DFT results

Formula	Case	Functional	Remark	Eb (>0 bound) vs. interstitial H at 8.3 Å in Si₀.₇₅Ge₀.₂₅, EF = E_VBM(Si₀.₇₅Ge₀.₂₅) [eV]	ΔEb (positive if bound) with respect to H_i 8.3 Å deep in the Si₀.₇₅Ge₀.₂₅, EF at midgap(Si₀.₇₅Ge₀.₂₅) [eV]	ΔEb (positive if bound) with respect to H_i 8.3 Å deep in the Si₀.₇₅Ge₀.₂₅, EF = E_CBM(Si₀.₇₅Ge₀.₂₅) [eV]
As on Si's site with added H near the interface of SiO2 on Si0.75Ge0.25(001) strained to Si	3.5 angstroms inside the Si₀.₇₅Ge₀.₂₅ from interface 1	HSE06	one site in one model; the passivant doesn't stay bonded at the defect; its depth differs with its charge; not checked against measurements	-0.38	0.54	0.54